We ran CCSD(T)//ωB97X-D3(BJ) on the gas-phase ion-pair formation e⁻ + In(OH)3 → In(OH)2⁺ + OH⁻ + e⁻ (remark: not checked against measurements) and found that its 0 K thermochemical threshold energy is 9.54 eV.
When interstitial Ru in diamond cubic Si [Fd-3m] (charge -1, spin 1/2, about D2d symmetry, nucleus: Si with 4 Si at 2.31 to 2.38 Å and 1 Ru at 2.44 Å, 2.44 Å from the atom with the most spin, mean of 4 alike) is calculated with r2SCAN on HSE06 geometries, the atomic spin population (Voronoi partitioning) is 0.067 electrons.